DFT (r2SCAN) gives LaCuAuGa₂ [Imm2, orthorhombic] a width of hyperbolic range of 0.00 eV and a mean interband ε2 from 800 to 2500 nm of 40. DFT (r2SCAN) gives CaNiSi₂ [Cmcm, orthorhombic] a width of hyperbolic range of 0.00 eV and a mean interband ε2 from 800 to 2500 nm of 20. DFT (r2SCAN) predicts that Ni₂H [P3̄m1, trigonal] has a width of hyperbolic range of 0.00 eV and a mean interband ε2 from 800 to 2500 nm of 44. DFT (r2SCAN) gives Mg₃Au₄Ga₂ [C2/m, monoclinic] a width of hyperbolic range of 0.00 eV and a mean interband ε2 from 800 to 2500 nm of 45. DFT (r2SCAN) predicts that Ca₂Pt₄Si₃Sb [P4̄m2, tetragonal] has a width of hyperbolic range of 0.00 eV and a mean interband ε2 from 800 to 2500 nm of 33. DFT (r2SCAN) predicts that Ti₄PdAg [P4/mmm, tetragonal] has a width of hyperbolic range of 0.00 eV and a mean interband ε2 from 800 to 2500 nm of 34. DFT (r2SCAN) predicts that LaPd₆P₄ [P6̄m2, hexagonal] has a width of hyperbolic range of 0.00 eV and a mean interband ε2 from 800 to 2500 nm of 39. DFT (r2SCAN) gives Y₃NiAl [Pnma, orthorhombic] a width of hyperbolic range of 0.00 eV and a mean interband ε2 from 800 to 2500 nm of 40. DFT (r2SCAN) gives Y2Rh5AgGe2 [P4/mbm] a width of hyperbolic range of 0.00 eV and a mean interband ε2 from 800 to 2500 nm of 32. DFT (r2SCAN) predicts that Ti4VH10 [I4/m] has a width of hyperbolic range of 0.00 eV and a mean interband ε2 from 800 to 2500 nm of 34. DFT (r2SCAN) predicts that Th₂Au₃Zn [Imm2, orthorhombic] has a width of hyperbolic range of 0.00 eV and a mean interband ε2 from 800 to 2500 nm of 41. DFT (r2SCAN) gives Ca₆Pd₂Si [P6̄2m, hexagonal] a width of hyperbolic range of 0.00 eV and a mean interband ε2 from 800 to 2500 nm of 20. DFT (r2SCAN) predicts that La₂Au₃Zn₄Ga [P4̄m2, tetragonal] has a width of hyperbolic range of 0.00 eV and a mean interband ε2 from 800 to 2500 nm of 42. DFT (r2SCAN) gives CaZn2GaSi [I-4m2] a width of hyperbolic range of 0.41 eV and a mean interband ε2 from 800 to 2500 nm of 17. DFT (r2SCAN) predicts that Ca₂Rh₄Ga₃Sn [P4̄m2, tetragonal] has a width of hyperbolic range of 0.00 eV and a mean interband ε2 from 800 to 2500 nm of 41. DFT (r2SCAN) predicts that Ca₂IrPd₃Si₄ [P4̄m2, tetragonal] has a width of hyperbolic range of 0.00 eV and a mean interband ε2 from 800 to 2500 nm of 36. DFT (r2SCAN) gives YMg₅Ni [Cmcm, orthorhombic] a width of hyperbolic range of 0.00 eV and a mean interband ε2 from 800 to 2500 nm of 58. DFT (r2SCAN) predicts that TiTa₄W [C2/m, monoclinic] has a width of hyperbolic range of 0.00 eV and a mean interband ε2 from 800 to 2500 nm of 47. DFT (r2SCAN) gives Sc₄AuC₃ [P6₃/mmc, hexagonal] a width of hyperbolic range of 0.00 eV and a mean interband ε2 from 800 to 2500 nm of 21. DFT (r2SCAN) predicts that V4SnC2Sb [P-6m2] has a width of hyperbolic range of 0.00 eV and a mean interband ε2 from 800 to 2500 nm of 47. DFT (r2SCAN) predicts that SrMgAu₂Zn₂ [P3̄m1, trigonal] has a width of hyperbolic range of 0.16 eV and a mean interband ε2 from 800 to 2500 nm of 20. DFT (r2SCAN) gives Sr₂CuAsN [P2₁/m, monoclinic] a width of hyperbolic range of 0.27 eV and a mean interband ε2 from 800 to 2500 nm of 6.4. DFT (r2SCAN) gives Ca₄AuAl [P2₁/m, monoclinic] a width of hyperbolic range of 0.00 eV and a mean interband ε2 from 800 to 2500 nm of 35. DFT (r2SCAN) predicts that ZrMnAl [Imma, orthorhombic] has a width of hyperbolic range of 0.00 eV and a mean interband ε2 from 800 to 2500 nm of 35.